First-principles data

According to r2SCAN+rVV10, a TaTe₂(201̄)/Si₂N₂O(100) junction has an interface dipole barrier of 0.35 eV. At the r2SCAN+rVV10 level, a NiAs(101̄0)/trigonal GeO₂(101̄1) junction shows an interface dipole barrier of -0.44 eV. According to r2SCAN+rVV10, a BAs(111)B/InSe(0001) (P6̄m2) junction has an interface dipole barrier of 0.42 eV. According to r2SCAN+rVV10, the In2Se3-tet/Bi₂Te₃ vdW heterojunction has an interfacial dipole step ΔV of -0.01 eV. At the r2SCAN+rVV10 level, P3121 AlAsO4(01-12) on P2/c InNbO4(010) shows an interface dipole barrier of 1.19 eV. At the r2SCAN+rVV10 level, an AuSn₄(001)/Si(111) junction shows an interface dipole barrier of -0.41 eV. According to r2SCAN+rVV10, a NbAs(001)/c-BN(110) junction has an interface dipole barrier of -1.14 eV. At the r2SCAN+rVV10 level, the HfSe₂/BiTeI vdW heterojunction shows an interfacial dipole step ΔV of 0.047 eV. At the r2SCAN+rVV10 level, a TeO₂(110)/cubic ZnS(111)A junction shows an interface dipole barrier of -0.93 eV. At the r2SCAN+rVV10 level, a Nb(110)/B₄C(010) junction shows an interface dipole barrier of -0.42 eV. At the r2SCAN+rVV10 level, a tetragonal BaTiO₃(100)/hexagonal MoS₂(0001) junction shows an interface dipole barrier of 0.27 eV. At the r2SCAN+rVV10 level, Cmcm ZrSi2(010) on P63mc AlN(11-20) shows an interface dipole barrier of 1.01 eV. According to r2SCAN+rVV10, a Ni₃Sn₄(001)/ZnGa₂O₄(100) junction has an interface dipole barrier of -1.04 eV. According to r2SCAN+rVV10, P41212 TeO2(110) on P-3m1 ZrSe2(0001) has an interface dipole barrier of -0.03 eV. According to r2SCAN+rVV10, a Li₂S(110)/GdScO₃(001) junction has an interface dipole barrier of 0.86 eV. At the r2SCAN+rVV10 level, a NbP(001)/Nd₂O₂Se(0001) junction shows an interface dipole barrier of 1.89 eV. According to r2SCAN+rVV10, P-62m TaN(11-20) on Fm-3m GeTe(100) has an interface dipole barrier of 0.43 eV. At the r2SCAN+rVV10 level, a Sm(0001)/SiO₂(100) (I4̄2d) junction shows an interface dipole barrier of -0.81 eV. At the r2SCAN+rVV10 level, Cmcm Gd3NbO7(100) on Fddd Sc2S3(001) shows an interface dipole barrier of -3.24 eV. According to r2SCAN+rVV10, the In2Se3-tet/Bi₂Se₃ vdW heterojunction (remark: unreliable, as it has next to no gap) has an interfacial dipole step ΔV of -0.038 eV. At the r2SCAN+rVV10 level, an AgInSe₂(101)/ZnSnAs₂(101) junction, lattice match 2 shows an interface dipole potential step of 0.46 eV. According to r2SCAN+rVV10, a BiScO₃(010)/BAs(110) junction has an interface dipole barrier of -1.75 eV. According to r2SCAN+rVV10, the Mo₀.₅W₀.₅Te₂/BiOI vdW heterojunction (remark: unreliable, as it has next to no gap) has an interfacial dipole step ΔV of 0.027 eV. According to r2SCAN+rVV10, the ZrNI/Bi₂Te₂Se vdW heterojunction has an interfacial dipole step ΔV of -0.078 eV.